According to HSE06 hybrid DFT, the lithium-carbon pair (Li_i–C_Si) in alpha-quartz SiO2 (remark: C_Si–Li_i can rearrange into a lower defect) has a total magnetization for charge state q = +1 of 0 μ_B, a total magnetization for charge state q = 0 of 1 μ_B and a total magnetization for charge state q = -1 of 0 μ_B. At the HSE06 hybrid DFT level, Cl on O's site next to Si on Zr's site in monoclinic ZrO2 (P21/c) (remark: the host may rearrange around Cl_O–Si_Zr(+3)) shows a total magnetization for charge state q = +3 of 0 μ_B. At the HSE06 hybrid DFT level, the zinc-nitrogen pair (Zn_i–N_O) in zinc oxide ZnO shows a total magnetization for charge state q = +2 of 1 μ_B and a total magnetization for charge state q = +1 of 0 μ_B. At the HSE06 hybrid DFT level, a vacancy of Hf next to a vacancy of O in HfZrO4 (Pc) (an ordered alloy) shows a total magnetization for charge state q = -2 of 0 μ_B and a total magnetization for charge state q = -3 of 1 μ_B. At the HSE06 hybrid DFT level, the vacancy-boron pair (VGe–BSi) in zinc-blende SiGe (ordered mixed crystal) (remark: B_Si–v_Ge(-1) can rearrange into a lower defect; another spin is within 0.1 eV) shows a total magnetization for charge state q = -1 of 0 μ_B. At the HSE06 hybrid DFT level, a germanium-vacancy complex (VSi–GeSi) in Si (remark: another spin is within 0.1 eV) shows a total magnetization for charge state q = 0 of 0 μ_B and a total magnetization for charge state q = -1 of 3 μ_B. At the HSE06 hybrid DFT level, the fluorine-boron pair (FO–BBe) in alpha-BeO (remark: B_Be–F_O(-4) can rearrange into a lower defect; B_Be–F_O(-4) may not be converged; B_Be–F_O can rearrange into a lower defect) shows a total magnetization for charge state q = -4 of 0 μ_B. According to HSE06 hybrid DFT, the vacancy-oxygen pair (VIn–OP) in indium phosphide InP (remark: O_P–v_In can rearrange into a lower defect) has a total magnetization for charge state q = 0 of 2 μ_B, a total magnetization for charge state q = -1 of 1 μ_B and a total magnetization for charge state q = -2 of 0 μ_B. At the HSE06 hybrid DFT level, the titanium-fluorine pair (TiHf–FO) in ferroelectric orthorhombic HfO2 shows a total magnetization for charge state q = +2 of 1 μ_B, a total magnetization for charge state q = +1 of 0 μ_B, a total magnetization for charge state q = 0 of 1 μ_B and a total magnetization for charge state q = -1 of 2 μ_B. At the HSE06 hybrid DFT level, the niobium-magnesium pair (NbTi–MgTi) in rutile TiO2 (remark: sensitive to the host's soft mode; the host may rearrange around Mg_Ti–Nb_Ti(+1)) shows a total magnetization for charge state q = +1 of 0 μ_B. At the HSE06 hybrid DFT level, germanium incorporated on the silicon sublattice (GeSi) in 4H-SiC shows a total magnetization for charge state q = 0 of 0 μ_B. According to HSE06 hybrid DFT, C on N's site next to interstitial F in wurtzite GaN (P63mc) (remark: C_N–F_i can rearrange into a lower defect) has a total magnetization for charge state q = 0 of 0 μ_B and a total magnetization for charge state q = -2 of 0 μ_B. At the HSE06 hybrid DFT level, the vacancy-phosphorus pair (VMo–PS) in 2H-MoS2 (remark: P_S–v_Mo(-3) may not be converged; P_S–v_Mo can rearrange into a lower defect) shows a total magnetization for charge state q = -3 of 0 μ_B. At the HSE06 hybrid DFT level, P on Ge's site next to a vacancy of Ge in alpha-quartz GeO2 (P3121) (remark: the host may rearrange around P_Ge–v_Ge(0); P_Ge–v_Ge can rearrange into a lower defect) shows a total magnetization for charge state q = 0 of 1 μ_B. At the HSE06 hybrid DFT level, the vacancy-fluorine pair (VSi–FO) in zircon-type HfSiO4 (remark: the host may rearrange around F_O–v_Si(0); F_O–v_Si can rearrange into a lower defect) shows a total magnetization for charge state q = 0 of 1 μ_B. According to HSE06 hybrid DFT, a gallium vacancy (VGa) in gallium phosphide GaP (remark: v_Ga can rearrange into a lower defect; another spin is within 0.1 eV) has a total magnetization for charge state q = 0 of 3 μ_B.